Formula & Space group & System & Method & Remark & Static dielectric constant ε$_{0}$ & experiment \\
\hline
KIrTe$_{2}$ & P6$_{3}$/mmc, #194 & - & r²SCAN & - & 12.8 & - \\
NaCaAlH$_{6}$ & F-43m, #216 & using the NaSrAlH$_{6}$ cell parameters & GGA-PBEsol & - & 34.0 & - \\
wurtzite MgTe & - & under +1.5% shear between [11-20] and [1-100] & r²SCAN & - & 7.3 & unstrained MgTe (β, wurtzite, P63mc): static permittivity = 6.1 \\
Cs3RbAg2P2 & Pm & - & r²SCAN & doubtful & 11.7 & - \\